Computed values

Compound; Space group; System; Functional; Remark; Result
rhombohedral Sn3GeTe4; R3m; -; r2SCAN+rVV10; -; formation energy -0.21 eV per atom
orthorhombic TiTaMn6; Pmm2; -; DFT-r2SCAN; -; "density 7.70 g/cm³; cohesive energy 4.01 eV/atom; states at Fermi level 0.397 per eV per atom"
monoclinic Cu3As2; C2/m; -; r2SCAN+rVV10; -; volume 15.8 Å³ per atom
tetragonal TiV5Ga2; P4_2/mcm; -; DFT-r2SCAN; -; formation energy -0.26 eV per atom
Rh2MnSi; Fm-3m; -; DFT-r2SCAN; -; "shear modulus 74 GPa; Young's modulus 200 GPa"
rhombohedral Y2MnTe4; R-3m; -; r2SCAN+rVV10; the magnetic order is undecided; "largest atomic moment 4.53 μB; magnetisation 0.26 T; lead of parallel spins over the best other order -0.1 meV per magnetic atom"
WRe3C2; P3m1; -; DFT-r2SCAN; -; magnetic moment 0.00 μB per atom
tetragonal ZrMoN; P4/nmm; -; r2SCAN+DMFT at 600 K with a fixed double counting; -; magnetic ions' share of the states at the poorer edge of the gap by DMFT, taken as 0 if there is no gap or a wide band sets it 0.00 %
monoclinic Ba4Zn3Fe2Si3O16; P2_1; -; DFT-r2SCAN; -; formation energy -2.63 eV per atom
ZrPdB; P321; -; DFT-r2SCAN; -; volume 13.6 Å³ per atom
orthorhombic NpBN; Cmcm; without spin polarization; DFT-r2SCAN; -; "density 13.05 g/cm³; cohesive energy 5.95 eV/atom; states at Fermi level 1.856 per eV per atom"
tetragonal Ag2CuAsS4; I-42m; -; DFT-r2SCAN; -; formation energy -0.16 eV per atom